We ran GGA-PBE on potassium iron fluoride (KFe₂F₇) in I4/mmm and found that its net magnetic moment μ is 0.00 μB per atom.

When Au₃BO₃ in R3̄c is calculated with r²SCAN, the net magnetic moment μ is 0.00 μB per atom.

We ran GGA-PBE on infinite-layer FeO₂Sr and found that its modulus of rigidity is 67.8 GPa and its tensile modulus is 167 GPa.

We ran r²SCAN on potassium scandium oxide (KScO₂) in I4̄2d and found that its ΔHf is -2.92 eV atom⁻¹.

When rubidium chromium oxide (Rb₂CrO₄) in C2/m is calculated with r²SCAN, the weight fraction released as O₂ in the first step is 4.9 %.

We ran r2SCAN+U on cobalt manganese rhenium oxide (CoMn₂ReO₆) in R3 and found that its ΔHf is -1.78 eV atom⁻¹.

When thulium magnesium iridium boride (TmMg₂Ir₄B) in P2/m is calculated with r²SCAN, the crystal density is 14.25 g/cm^3, the decomposition energy ΔEd (compound minus competing phases) is 100 meV atom⁻¹ and the electronic DOS g(EF) is 0.37 per eV per atom.

We ran r²SCAN on Li2BeF4 in Pmn21 and found that its net magnetic moment μ is 0.00 μB per atom.